{"formula": "trigonal Fe3Ga5O12", "sg": "P-3m1, No. 164", "xc": "HSE06", "calculated band gap [eV]": 3.10}
{"formula": "monoclinic K4FeTe3", "sg": "C2/m, No. 12", "xc": "r²SCAN", "volume [Å³/atom]": 43.3}
{"formula": "wurtzite AlAs", "xc": "diffusion Monte Carlo on cohesion (with LDA's fixed nodes, against r²SCAN)", "correction by diffusion Monte Carlo to the cohesive energy [eV per atom]": 0.00}
{"formula": "monoclinic Cr2Ti3SiO10", "sg": "C2, No. 5", "xc": "HSE06", "formation energy [eV/atom]": -2.81}
{"formula": "triclinic Li2C2O4·8H2O", "sg": "P-1, No. 2", "xc": "r²SCAN+rVV10", "bulk modulus [GPa]": 26}
{"formula": "cubic Pd3AgSe", "sg": "Pa-3, No. 205", "case": "(100) surface", "xc": "r²SCAN", "surface energy [J/m2]": 0.91}
{"formula": "tetragonal Si3O4N2H2", "sg": "I-42d, No. 122", "xc": "HSE06", "calculated band gap [eV]": 5.80}
{"formula": "rhombohedral V8WGe", "sg": "R-3m, No. 166", "xc": "r²SCAN", "net magnetic moment [μB/atom]": 0.00}
{"formula": "triclinic CaSiAs2S6", "sg": "P1, No. 1", "xc": "r²SCAN", "density [g/cm³]": 2.66, "energy above competing phases [meV/atom]": 42, "cohesive energy [eV/atom]": 3.80}
{"formula": "monoclinic PrEuTiO4", "sg": "P21, No. 4", "xc": "r²SCAN+U", "formation energy [eV/atom]": -3.36}
{"formula": "trigonal ZnIn2Sb2Te", "sg": "P3m1, No. 156", "xc": "r²SCAN+rVV10", "formation energy [eV/atom]": -0.21}
{"formula": "triclinic PNTe", "sg": "P-1, No. 2", "xc": "r²SCAN+rVV10", "net magnetic moment [μB/atom]": 0.00}
{"formula": "tetragonal BaSrTc2O6", "sg": "I4/mmm, No. 139", "xc": "HSE06", "calculated least direct gap [eV]": 2.86, "density [g/cm³]": 6.78, "energy above competing phases [meV/atom]": 9}
{"formula": "orthorhombic BaCuGaP2", "sg": "Pnma, No. 62", "xc": "r²SCAN", "volume [Å³/atom]": 20.4}
{"formula": "monoclinic CsSrFe3O6", "sg": "P21, No. 4", "xc": "r²SCAN+U", "gain of the lowest order found, collinear or not, over the try's own [meV per magnetic atom]": 20.8, "gain of a non-collinear order with the crystal held [meV per magnetic atom]": 18.2, "angle between the nearest spins that lie on no one line [°]": 137, "gain of a non-collinear order over the lowest collinear one [meV per magnetic atom]": 20.8, "gain of a non-coplanar order over the lowest flat or collinear one [meV per magnetic atom]": 0.0, "lead of the lowest order, collinear or not, over parallel spins [meV per magnetic atom]": 290}
{"formula": "triclinic Ti3Mo18Re6Se32", "sg": "P1, No. 1", "xc": "r²SCAN", "volume [Å³/atom]": 21.3}